Computed values

PdAgSn2 (P-3m1), (10-10) surface, 10.8 Å film; HSE03; calculated bandgap: 0.00 eV
Nb3Cr (C2/m); GGA-PBEsol; lattice parameter along the a axis: 5.563 Å; cell length b: 8.927 Å; lattice parameter c: 3.160 Å; calculated density: 8.597 g/cm3; average nearest-neighbor distance ⟨d_NN⟩: 2.669 Å; mean nearest-neighbour (NN) distance of niobium for a coordination number of 14: 2.933 Å
In2Al2NP3 (P3m1), neutral N-on-P antisite (next to 4 Al), 32-atom cell; LDA; calculated energy gap between occupied and unoccupied states: 0.000 eV
SnGa4Zn3La2 (C222), La-site Lu (Lu_La), 1 in 6; GGA-PBEsol; substitutional energy: 1.24 eV
ZrHfSbAs (P6_3mc), Zr-site Nb (Nb_Zr), 1 in 8; r²SCAN; lattice parameter along the a axis: 3.917 Å; lattice parameter c: 13.17 Å; average distance from the impurity site to the 6 nearest atoms: 2.786 Å; per-atom volume change ΔV/V_0: -0.701 %
CsSiTe3 (Cc), neutral vacancy on the Cs sublattice (V_Cs) (17-fold site), 40-atom cell; r²SCAN; average outward relaxation of the first-neighbor shell around the defect: -0.032 Å; maximum host-atom displacement Δr_max: 0.673 Å
InAgZr2 (I4/mmm), neutral antisite Zr on the In sublattice (Zr_In), 32-atom cell; r²SCAN; density of states within about 0.4 eV of the Fermi energy: 0.973 states/eV per atom
Zn2RuSi, (10-10)-oriented film, about 10 Å thick (on the ordered crystal's own axes); GGA-PBEsol (remark: doubtful); density of states within about 0.2 eV of the Fermi energy: 0.435 states/eV per atom